Calculated properties

Formula & Symmetry & Case & Theory & Remark & Result \\
\hline
Ag1 Ba4 Ni1 O8 & Cmmm & - & r²SCAN & - & density of states within about 0.4 eV of the Fermi level 0.614 states/eV per atom; spin polarisation near the Fermi level -27.46 %; largest spin moment on one atom 0.265 μB \\
Fe1 Ga1 Mn2 N1 & P4/mmm & - & PET-OMat-S (machine-learned potential) & doubtful: it relaxed to a cell whose proportions differ from the given one's by over 8% & elastic constant C44 64.45 GPa; Poisson's ratio (Hill average) 0.257; longitudinal speed of sound in a polycrystal 5.129 km/s; transverse speed of sound in a polycrystal 2.935 km/s; elastic Debye temperature 439.0 K \\
CTe2 & Pbcn & at 1.5 GPa & r²SCAN+D3(BJ) & - & electron effective mass 0.48 electron masses \\
ordered ZnSn$_{0.5}$Si$_{0.5}$Sb$_{2}$ & I$\bar{4}$ & - & r²SCAN & - & volume 30 Å³ per atom \\